Simulation summary

1. SiO<sub>2</sub>(0001) (α-quartz, 9.7 geminal SiOH/nm²), etch step (*O)2SiF2 + FNO(g) → (*O)SiF3 + *ONO (FNO breaking the Si-O back bond), 1.44 nm² cell: HSE06-D3(BJ)//r²SCAN+rVV10 with a CCSD(T) cluster correction (remark: r2SCAN+rVV10 missed its lab check on barriers; a lower path may exist) forward barrier from the adsorbed state 1.07 eV, barrier height relative to the separated reactants 0.72 eV, energy barrier for the reverse reaction 0.21 eV
2. β-Si<sub>3</sub>N<sub>4</sub>(0001) surface with 6.0 OH groups and 6.0 NH groups per nm², etch step (*N)SiF3 + HF(g) → *NH + SiF4(g) (HF breaking the last Si-N back bond; once the site has reacted with 2 HF), 1.50 nm² cell: r²SCAN+rVV10 (remark: this method missed its lab check on barriers; a higher saddle may lie on the way; the reference surface relaxed to a lower form; the surface is metastable, as it has a lower form) forward barrier from the adsorbed state 0.93 eV, barrier height relative to the separated reactants 0.25 eV, activation energy of the reverse reaction starting from the adsorbed products 1.29 eV
3. amorphous HfO2 with 6.7 OH per nm², reaction tBuCOOH → O2CtBu* + H* (by O-H scission; tBuCOOH = pivalic acid), 1.19 nm² cell: optB88-vdW//r²SCAN+rVV10 (remark: r2SCAN+rVV10 missed its lab check on barriers; a lower path may exist; an unconfirmed saddle; one patch of a glass that a learned potential made; other bonds change too) activation energy E<sub>a</sub> referenced to the adsorbed state 0.19 eV, TS energy relative to separated reactants -1.38 eV
4. bare Mo(110), reaction SiMe3* → SiMe2* + Me* (further dissociation; following SiMe3(NMe2) → SiMe3* + NMe2*; the grafted Si is bonded to three Mo of the surface), 1.12 nm² cell: r²SCAN+rVV10 (remark: not checked against measurements) E<sub>act</sub> 0.50 eV, activation energy for the back reaction 0.43 eV
5. (2×1)-reconstructed Si<sub>0.5</sub>Ge<sub>0.5</sub>(100) with each dimer atom capped by one H, reaction Mo(CO)6 → Mo(CO)5* + CO, 1.22 nm² cell: rev-vdW-DF2//r²SCAN+rVV10 (remark: r2SCAN+rVV10 missed its lab check on barriers; one random arrangement of the alloy) activation energy E<sub>a</sub> referenced to the adsorbed state 1.36 eV, TS energy relative to separated reactants 1.00 eV
6. chlorinated α-Al<sub>2</sub>O<sub>3</sub>(0001) (terminal Cl: 5.1 nm⁻², bridging OH: 5.1 nm⁻²), etch step *AlCl + HCl(g) → *AlCl-Cl + H (on 1 Cl) (HCl splitting its H-Cl bond), 1.37 nm² cell: rev-vdW-DF2//r²SCAN+rVV10 (remark: not checked against measurements) forward barrier from the adsorbed state 0.50 eV, barrier height relative to the separated reactants 0.33 eV, effective barrier (largest energy rise from an earlier to a later state along the pathway) 0.50 eV
7. H/Ge(110) at a coverage of one H on every top-layer Ge atom, etch step (*Ge)(*GeH)2GeH + HCl(g) → (*Ge)(*GeH)2GeCl + H2(g) (HCl replacing H), 1.36 nm² cell: RPBE//r²SCAN+rVV10 (remark: r2SCAN+rVV10 missed its lab check on barriers) forward barrier from the adsorbed state 1.44 eV, barrier height relative to the separated reactants 1.47 eV
8. H-covered Si(001)-2×1, with one P atom in the nearest like top site that isn't bonded to the site, reaction H* + H* → H2(g) (recombinative desorption) at the two atoms of one dimer (Si-H and Si-H), no H on P, 2.36 nm² cell: HSE06-D3(BJ)//r²SCAN+rVV10 (remark: r2SCAN+rVV10 missed its lab check on barriers) E<sub>act</sub> 2.64 eV, reverse reaction barrier relative to the adsorbed product state 0.54 eV
9. clean (110) surface of NiAl, reaction HfCl4 → HfCl3* + Cl*, 0.92 nm² cell: optB88-vdW//r²SCAN+rVV10 (remark: r2SCAN+rVV10 missed its lab check on barriers) activation energy E<sub>a</sub> referenced to the adsorbed state 0.45 eV, TS energy relative to separated reactants -0.99 eV
10. otherwise H-covered GaN(0001), with one In atom in the nearest like top site that isn't bonded to the site, reaction NH3(g) + CH3* → NH2* + CH4(g) (exchange with a surface group; the molecule's H atom bonds to the surface group's C atom, and the rest of the molecule stays on the surface) at a surface Ga atom, H on three top atoms in four, a neighbouring Ga bears H, 1.05 nm² cell: HSE06-D3(BJ)//r²SCAN+rVV10 (remark: not checked against measurements) E<sub>a</sub> (relative to the adsorbed state) 1.57 eV, transition state energy with respect to the isolated reactants -0.37 eV, reverse reaction barrier relative to the adsorbed product state 0.25 eV
11. amorphous TiO2 with 4.1 OH per nm², reaction C5H7O2* + H2 → Hacac + H* at a full inhibitor layer of acetylacetone (enol) (bound by Hacac + OH* → C5H7O2* + H2O; 2.0 per nm²), 1.46 nm² cell: HSE06-D3(BJ)//r²SCAN+rVV10 (remark: r2SCAN+rVV10 missed its lab check on layers' densities and losses; one patch of a glass that a learned potential made) activation energy E<sub>a</sub> referenced to the adsorbed state 1.58 eV, TS energy relative to separated reactants 1.43 eV, final-state energy with products adsorbed, relative to reactants at infinite separation 1.36 eV, ΔE<sub>rxn</sub> (separated reactants → separated products) 2.12 eV, energy required to desorb the gaseous product 0.76 eV
12. otherwise H-terminated Si(001)-(2×1), reaction SiHCl3(g) → SiHCl2* + Cl* (dissociative adsorption) at neighbouring atoms of two dimers in one row (bare Si and bare Si), 2.36 nm² cell: RPBE//r²SCAN+rVV10 (remark: r2SCAN+rVV10 missed its lab check on barriers) E<sub>a</sub> (relative to the adsorbed state) 0.29 eV, transition state energy with respect to the isolated reactants 0.54 eV, activation energy for the back reaction 2.35 eV, overall reaction barrier, maximum energy rise from any state to a subsequent state 0.54 eV
13. bare W(110) surface, reaction Ru(tmm)(CO)3 → Ru(CO)3* + tmm* (Ru(tmm)(CO)3 = tricarbonyl(trimethylenemethane)ruthenium), 1.13 nm² cell: RPBE//r²SCAN+rVV10 (remark: r2SCAN+rVV10 missed its lab check on barriers; a higher saddle may lie on the way; the adsorbed molecule has a nearly broken bond) activation energy E<sub>a</sub> referenced to the adsorbed state 0.90 eV
14. bare Cu(100) surface, etch step CH3Cl(g) → CH3 (on 2 Cu) + Cl (on 4 Cu) (CH3Cl breaking its C-Cl bond), 1.01 nm² cell: rev-vdW-DF2//r²SCAN+rVV10 (remark: not checked against measurements) activation energy E<sub>a</sub>, referenced to the adsorbed state 0.65 eV, TS energy relative to separated reactants 0.29 eV, energy barrier for the back reaction 1.66 eV, overall activation energy, taken as the largest climb from any state to a later one 0.65 eV
15. a-Si<sub>2</sub>N<sub>2</sub>O (NH<sub>2</sub>: 1.7 nm⁻², OH: 3.4 nm⁻², NH: 3.4 nm⁻²), reaction Ru(tmm)(CO)3 → RuC7H6O3* (in which the surface's Si-N bond parts; Ru(tmm)(CO)3 = tricarbonyl(trimethylenemethane)ruthenium), 1.18 nm² cell: rev-vdW-DF2//r²SCAN+rVV10 (remark: r2SCAN+rVV10 missed its lab check on barriers; its edge-sharing tetrahedra may be unusually reactive; one patch of a glass that a learned potential made; the slab has a lower form) activation energy E<sub>a</sub> referenced to the adsorbed state 2.08 eV, TS energy relative to separated reactants 1.44 eV
16. bare Ru(0001) surface, reaction NMe3 → C3H8N* + H* (by C-H scission; NMe3 = trimethylamine), 1.01 nm² cell: r²SCAN+rVV10 (remark: this method missed its lab check on barriers) activation energy E<sub>a</sub> referenced to the adsorbed state 0.67 eV, TS energy relative to separated reactants -0.87 eV
17. clean InN(10-10), reaction Mg(C5H5)2(g) → MgC5H5* + C5H5* (dissociative adsorption; MgC5H5 goes to the N atom and C5H5 to the In atom) at two bonded surface atoms (bare In and bare N), 1.61 nm² cell: RPBE//r²SCAN+rVV10 (remark: r2SCAN+rVV10 missed its lab check on barriers; a higher saddle may lie on the way; the saddle covers only a later part of the step; the saddle may be that of another motion) E<sub>a</sub> from an intermediate 0.50 eV, transition state energy with respect to the isolated reactants -0.79 eV, E<sub>b</sub>,rev from an intermediate state 0.09 eV
18. clean (100) surface of TiN, reaction CHO2* → H* + CO2 at a full inhibitor layer of HCOOH (bound by HCOOH → CHO2* + ½ H2; 5.6 per nm²), 1.78 nm² cell: optB88-vdW//r²SCAN+rVV10 (remark: r2SCAN+rVV10 missed its lab check on layers' densities and losses; a higher saddle may lie on the way) ΔE‡ 2.08 eV
19. amorphous Ta<sub>2</sub>O<sub>5</sub> with 4.7×10¹⁴ OH/cm², reaction O-Hf(C5H5)(NMe2)2* + H2O → O-Hf(C5H5)(NMe2)(OH)* + HNMe2 (co-reactant's ligand exchange; following O-H* + HfCp(NMe2)3 → O-Hf(C5H5)(NMe2)2* + HNMe2; the grafted Hf is bonded to one O of the surface), 1.27 nm² cell: HSE06-D3(BJ)//r²SCAN+rVV10 (remark: r2SCAN+rVV10 missed its lab check on barriers; a higher saddle may lie on the way; a lower path may exist; one patch of a glass that a learned potential made; the barrier may be largely the molecule's release from another site) E<sub>a</sub> (relative to the adsorbed state) 0.59 eV, transition state energy with respect to the isolated reactants -0.11 eV
20. F-terminated wurtzite ZnO(10-10) with 11.9 F/nm², ligand transfer F* + Hacac → acac* + HF, which hands acac to a top Zn atom (originally bonded to 4 F and 1 O), 1.34 nm² cell: r²SCAN+rVV10 (remark: this method missed its lab check on barriers; a higher saddle may lie on the way; the surface is metastable, as it has a lower form) activation energy E<sub>a</sub>, referenced to the adsorbed state 0.51 eV, TS energy relative to separated reactants -0.77 eV, activation energy of the reverse reaction, measured from the adsorbed products 0.05 eV, overall activation barrier including product desorption (maximum energy increase from any state to a subsequent one) 0.72 eV
21. clean Si(001)-(2×1) surface with Ge as the topmost atomic layer, reaction Pb (adatom) + Ge (top layer) → Pb (top layer) + Ge (adatom) (an adatom's exchange into the top layer), 2.36 nm² cell: rev-vdW-DF2//r²SCAN+rVV10 (remark: not checked against measurements; a spin crossing wasn't calculated; a structure isn't fully relaxed; its electronic state is in doubt) E<sub>act</sub> 1.16 eV, activation energy for the back reaction 0.47 eV
22. amorphous LaAlO3, reaction La-O + NH3 → La-NH2 + H-O of one molecule with one La-O bond, at the bond with the lowest transition state found: rev-vdW-DF2 on r²SCAN+rVV10 geometries (remark: barely checked against measurements; a learned potential made the glass; probably about 0.2 eV too low, to judge by coupled cluster on molecules; the search is unsure in glasses with a metal; the attacked bond doesn't fully break) activation energy E<sub>a</sub> from the lowest-energy pre-reaction state at the bond 0.46 eV
23. hydrogenated amorphous silicon carbon nitride (SiCN:H) with 39 at.% H (model composition Si<sub>36</sub>N<sub>22</sub>C<sub>28</sub>H<sub>54</sub>), reaction Si-CH3 + H2O → Si-OH + CH4 of one molecule with one Si-CH3 bond, at the bond with the lowest transition state found: r²SCAN on r²SCAN+rVV10 geometries (remark: barely checked against measurements; the glass is a bond-switching model; probably about 0.2 eV too low, to judge by coupled cluster on molecules) activation energy E<sub>a</sub> from the lowest-energy pre-reaction state at the bond 1.93 eV
24. AlN(10-10) with NH<sub>2</sub> on every surface Al and H on every surface N, one per atom, reaction N-AlEt2* + NH3 → N-AlEt(NH2)* + C2H6 (co-reactant's ligand exchange; following N-H* + AlEt3 → N-AlEt2* + C2H6; the grafted Al is bonded to one N and one NH2 of the surface), 0.93 nm² cell: r²SCAN+rVV10 (remark: this method missed its lab check on barriers; a higher saddle may lie on the way) E<sub>a</sub> (relative to the adsorbed state) 1.39 eV, transition state energy with respect to the isolated reactants 0.96 eV, reverse reaction barrier relative to the adsorbed product state 1.96 eV